DFT results

Q: What does r2SCAN meta-GGA give for trigonal Ti₆NbV₇S₂₆ (space group P3̄, trigonal)?
A: The density ρ is 3.41 g/cm^3, the cohesive energy per atom is 4.88 eV per atom and the D(EF) is 0.359 per eV per atom.

Q: What does r2SCAN meta-GGA give for triclinic RbTl₃Cr₂V₂Cl₁₀F₂ (space group P1, triclinic)?
A: The density ρ is 4.37 g/cm^3, the energy relative to competing phases is 28 meV per atom and the cohesive energy per atom is 3.62 eV per atom.

Task: estimate the r2SCAN+rVV10 result for monoclinic TaPt₂S₄ (space group C2/m, monoclinic).
Answer: density ρ 7.83 g/cm^3, energy relative to competing phases 266 meV per atom, cohesive energy per atom 5.26 eV per atom and D(EF) 0.29 per eV per atom

Task: estimate the r2SCAN meta-GGA result for trigonal Li₃DyAs₂ (space group P3̄m1, trigonal).
Answer: density ρ 5.31 g/cm^3 and energy relative to competing phases -4 meV per atom